formula	system	theory	remark	enthalpy at 298 K with respect to the infinitely separated reactants [kJ mol⁻¹]
product complex of the gas-phase protolysis RhCp(CO)2 + HCl → RhCl(CO)2 + CpH	singlet spin state	PW6B95-D3(BJ)//ωB97X-D3(BJ)	not checked against measurements	-11.9
product complex that precedes separation into SiCl2(NH2)(CH2CH2CH3) and SiCl(NH2)3 in the vapor-phase SiCl3(CH2CH2CH3) + Si(NH2)4 reaction	singlet; second reactant: a molecular model of an amino group; surface modeled: silicon nitride	PBE0-D3(BJ)//ωB97X-D3(BJ)	not checked against measurements	-47.2
reaction intermediate of Ta(CH3O)5 + BH3 → TaH(CH3O)4 + BH2OCH3 (ligand exchange, gas phase)	singlet state, old and new bonds both present	r²SCAN-D4//ωB97X-D3(BJ)	not checked against measurements	-144.4
product complex that precedes separation into HF and Si(NH2)(OSiH3)3 in the vapor-phase NH3 + SiF(OSiH3)3 reaction	singlet; second reactant: a molecular model of a fluoride; surface modeled: silica	ωB97M-V//ωB97X-D3(BJ)	not checked against measurements	39.7